First-principles data

crystal, case, method, remark, average Si-O distance in the surface bonds [Å], mean q_B of the largest adsorbed fragment of each molecule [e], "μ_cell(inhibited) − μ_cell(uninhibited), positive for the positive end outward [e Å]"
amorphous Al2O3 with 7.2 OH/nm², "full inhibitor layer of hexamethyldisilazane (bound by SiMe3(NHSiMe3) + H* → SiC3H9* + SiC3H11N), supercell area 1.11 nm², surface density 2.7 molecules per nm²", r2SCAN+rVV10, one patch of a glass that a learned potential made; the slab has a lower form; this layer may not form, 1.64, 0.84, -0.03